First-principles data

With r2SCAN+rVV10, we obtain for luzonite-type In0.25Ga0.75As(110) (terminated by Ga2As2 over InGaAs2, from the bulk band edges) an electron affinity (EA) of 4.6 eV.